{"formula": "crystalline NbN/a-HfO2 stack, with 4.5 interfacial O atoms per nm²", "xc": "r2SCAN with HSE06 band edges", "remark": "a learned potential made the glass; doubtful", "E_F − E_v at the interface [eV]": 3.032}
{"formula": "Al3Sn/a-HfSiO4 stack", "xc": "r2SCAN with HSE06 band edges", "remark": "a learned potential made the glass; doubtful", "E_F − E_v at the interface [eV]": 4.767}